Computed values

## TiNiGe (Pnma), +1.5% biaxial (001) strain at constant perpendicular cell length
HISS results
E_strained − E_unstrained: 7.180 meV atom⁻¹
mean in-plane stress σ∥ (positive = tensile): 5.690 GPa

## L12 Ni3Ge (Pm-3m), -4.5% biaxial strain in the (111) plane
CHGNet 0.3.0 (machine-learned potential) results
E_strained − E_unstrained: 37.30 meV atom⁻¹
mean in-plane stress σ∥ (positive = tensile): -14.84 GPa